DFT results

## tetragonal GaHf4Zn [P4/mcc], substitutional Cd on the Ga site, 1 out of 4
AM05 results
density of states within about 0.4 eV of the Fermi level: 1.037 states/eV per atom

## tetragonal Mo7Ti [P4/mmm], neutral Ti on the Mo site (site 4 of 4), 32 atoms/cell
DFT (LDA) results
density of states within about 0.4 eV of the Fermi level: 0.590 states/eV per atom

## orthorhombic GeMn2SiSr [Cmcm]
AM05 results
density of states within about 0.4 eV of the Fermi level: 0.633 states/eV per atom
spin polarisation near the Fermi level: -34.54 %
largest spin moment on one atom: 2.032 μB
energy of mixing from SrMn2Ge2 and SrMn2Si2 in the I4/mmm structure: -1.028 meV/atom

## trigonal Al2Fe7 [P-3m1], neutral Fe vacancy defect (next to 4 Al and 10 Fe), 36 atoms/cell
DFT-HSE06 results
density of states within about 0.4 eV of the Fermi level: 0.342 states/eV per atom
spin polarisation near the Fermi level: -25.54 %
net spin moment of the cell: 70.88 μB
largest spin moment on one atom: 3.043 μB

## tetragonal CCoRh2Sc [P4/mmm], substitutional Ni on the Co site, 1 out of 6
DFT-HSE06 results
density of states within about 0.4 eV of the Fermi level: 0.197 states/eV per atom

## hexagonal Cu6GaZn [P-6m2], substitutional Li on the Ga site, 1 out of 6
DFT-PBEsol results
density of states within about 0.4 eV of the Fermi level: 0.296 states/eV per atom

## rhombohedral Ga8Pt6Si [R-3]
DFT-HSE06 results
density of states within about 0.4 eV of the Fermi level: 0.175 states/eV per atom

## tetragonal Hf3Te2 [I4/mmm]
optB88-vdW results
density of states within about 0.4 eV of the Fermi level: 0.634 states/eV per atom

## tetragonal Ge2NiSnSr [I4mm], neutral Sn vacancy defect, 25 atoms/cell
DFT-PBEsol results
density of states within about 0.4 eV of the Fermi level: 0.391 states/eV per atom

## orthorhombic Si8Ti5W3 [Pmm2], neutral Si vacancy defect (site 3 of 4), 32 atoms/cell
r²SCAN+D3(BJ) results
density of states within about 0.4 eV of the Fermi level: 0.555 states/eV per atom

## monoclinic Hf4Se10Sn [C2/m], neutral native Sn interstitial, 30 atoms/cell
rVV10 results
density of states within about 0.4 eV of the Fermi level: 0.202 states/eV per atom

## half-Heusler BiPdYb, neutral native Pd interstitial, 24 atoms/cell
DFT-r2SCAN results
remark: doubtful
density of states within about 0.4 eV of the Fermi level: 5.333 states/eV per atom

## orthorhombic Bi5InLa2 [Cmmm], substitutional Ag on the In site, 1 out of 4
DFT-r2SCAN results
density of states within about 0.4 eV of the Fermi level: 0.577 states/eV per atom

## cubic AlCrFeW [F-43m], neutral Al on the W site, 32 atoms/cell
OFR2 results
density of states within about 0.4 eV of the Fermi level: 0.732 states/eV per atom
spin polarisation near the Fermi level: -65.29 %
net spin moment of the cell: 10.96 μB
largest spin moment on one atom: 1.806 μB

## orthorhombic Cu2K3O4 [Cmcm], neutral K vacancy defect (6-fold site), 36 atoms/cell
DFT-PBEsol results
density of states within about 0.4 eV of the Fermi level: 0.339 states/eV per atom
spin polarisation near the Fermi level: 36.60 %
net spin moment of the cell: 2.973 μB
largest spin moment on one atom: 0.325 μB

## hexagonal AlC2InV4 [P-6m2], neutral C vacancy defect, 32 atoms/cell
r²SCAN+SOC results
density of states within about 0.4 eV of the Fermi level: 0.651 states/eV per atom

## ScIr6Si4 [P-6m2], neutral Ir vacancy (11-fold site), 33-atom cell
vdW-DF-cx results
density of states within about 0.4 eV of the Fermi level: 0.353 states/eV per atom

## RuBiAs [P21/c]
DFT-HSE06 results
density of states within about 0.4 eV of the Fermi level: 0.485 states/eV per atom

## tetragonal Au2Pd9Zr [P4/mmm]
DFT-PBEsol results
density of states within about 0.4 eV of the Fermi level: 0.875 states/eV per atom

## tetragonal HgPd5Se [P4/mmm], neutral Hg vacancy defect, 28 atoms/cell
DFT-PBEsol results
density of states within about 0.4 eV of the Fermi level: 0.466 states/eV per atom

## Ta2RhC [R-3m]
MS-B86bl results
density of states within about 0.4 eV of the Fermi level: 0.540 states/eV per atom

## hexagonal Al3CuNb2 [P6_3/mmc]
DFT-HSE06 results
density of states within about 0.4 eV of the Fermi level: 0.216 states/eV per atom
shear modulus (Hill average): 121.7 GPa
Young's modulus (Hill average): 291.7 GPa
elastic constant C11: 317.7 GPa
elastic constant C12: 67.60 GPa
elastic constant C13: 84.04 GPa

## monoclinic AuMg6Pt5 [P2/m]
DFT-HSE06 results
density of states within about 0.4 eV of the Fermi level: 0.194 states/eV per atom

## ZrPtNiPd3 [R3m]
DFT-r2SCAN results
density of states within about 0.4 eV of the Fermi level: 0.750 states/eV per atom